First-principles data

* HoNaRb$_2$F$_6$ [I4/m, tetragonal]: DFT (r2SCAN) basal-plane hole effective mass 7.7 m₀, effective mass of holes in the c direction 7.4 m₀
* CsIn2TiCl6 [C2/m]: r2SCAN+U+rVV10 shortest Ti–Cl distance 2.39 Å, shortest In–Cl distance 2.93 Å, shortest Cs–Cl distance 3.38 Å
* FeSeO$_4$ (ferrous selenate) [Pnma, orthorhombic]: r2SCAN+U shifted to the HSE06 gap refractive index n along [100] at λ = 589 nm 1.88, refractive index at 589 nm for light polarized along b 1.90, n (E ∥ c, λ = 589 nm) 1.88
* Mn2CuAl [P4mm]: DFT (r2SCAN) imaginary part of the dielectric constant due to interband transitions at 0.5 eV 60, imaginary part of the dielectric constant due to interband transitions at 0.75 eV 52, imaginary part of the dielectric constant due to interband transitions at 1 eV 42, imaginary part of the dielectric constant due to interband transitions at 1.25 eV 28, imaginary part of the dielectric constant due to interband transitions at 1.5 eV 20, imaginary part of the dielectric constant due to interband transitions at 2 eV 18
* TiCrAs [P-62m]: DFT (r2SCAN) average spin moment per Cr atom including induced moments 2.1 μB
* Zn$_8$Fe [I4/mmm, tetragonal]: DFT (r2SCAN) density of states at the Fermi energy 0.25 per eV per atom
* Pt$_4$ZrMg$_3$ [P4/mmm, tetragonal]: DFT (r2SCAN) formation energy from the elements -0.9 eV atom⁻¹
* Bi$_3$MgCa [Pbcm, orthorhombic]: r2SCAN+rVV10 formation energy from the elements -0.4 eV atom⁻¹
* FeCaB [P4/nmm, tetragonal]: r2SCAN+rVV10 electric field gradient (EFG) V$_{zz}$ at calcium nuclei -2.97 ×10²¹ V/m², quadrupole asymmetry parameter for calcium 0.00, magnitude of C$_Q$(Ca) 2.93 MHz, maximum calcium nuclear quadrupole resonance (NQR) frequency 0.627 MHz, electric field gradient (EFG) V$_{zz}$ at iron nuclei 6.28 ×10²¹ V/m², quadrupole asymmetry parameter for iron 0.00
* ScMo3Fe8 [P3m1]: DFT (r2SCAN) stiffness coefficient c$_{11}$ 310 GPa, stiffness coefficient c$_{12}$ 109 GPa, stiffness coefficient c$_{13}$ 101 GPa, stiffness coefficient c$_{33}$ 311 GPa, stiffness coefficient c$_{44}$ 82.0 GPa, stiffness coefficient c$_{14}$ 5.9 GPa
* Ba2Rh2Cu [Immm]: DFT (r2SCAN) magnetic moment per atom 0.0 μB/atom
* CdVO3Cl [Pnma]: DFT (r2SCAN) ⟨V$_{Bader}$⟩(Cd) 15.1 Å^3, ⟨V$_{Bader}$⟩(V) 7.2 Å^3, ⟨V$_{Bader}$⟩(O) 15.5 Å^3, ⟨V$_{Bader}$⟩(Cl) 29.5 Å^3
* Bi$_2$SnIn$_3$Ca$_3$ [P-62m, hexagonal]: r2SCAN+rVV10 electric field gradient (EFG) V$_{zz}$ at calcium nuclei 0.64 ×10²¹ V/m², quadrupole asymmetry parameter for calcium 0.76, magnitude of C$_Q$(Ca) 0.628 MHz, maximum calcium nuclear quadrupole resonance (NQR) frequency 0.126 MHz, electric field gradient (EFG) V$_{zz}$ at indium nuclei 2.79 ×10²¹ V/m², quadrupole asymmetry parameter for indium 0.26
* Ce$_3$LiNa$_3$S$_8$ [R-3m, rhombohedral]: r2SCAN shifted to the HSE06 gap zero-frequency electronic refractive index 2.46, clamped-ion dielectric permittivity ε(∞) 6.04, real part of the complex refractive index at 589 nm 2.95, long-wavelength Δn 0.299, birefringence (λ = 589 nm) 0.610, direct-transition absorption onset at α = 1 × 10⁴ cm⁻¹ 1.89 eV
* Pd$_2$CoSc$_8$ [C2/m, monoclinic]: DFT (r2SCAN) ρλ figure of merit along the worst transport axis 37.7 ×10⁻¹⁶ Ω m², spin polarisation of the current -22 %
* HfMgSr$_2$S$_5$ [Cmc2$_1$, orthorhombic]: DFT (r2SCAN) m*$_{DOS}$ (electrons) 1.0 m₀, effective conduction band density of states (300 K) 2.6e+19 cm⁻³, spacing of the two lowest CBs 0.15 eV, hole effective mass m$_h$* 0.93 m₀, m*$_{DOS}$,h 1.1 m₀, hole effective density of states (Nv) at room temperature 2.7e+19 cm⁻³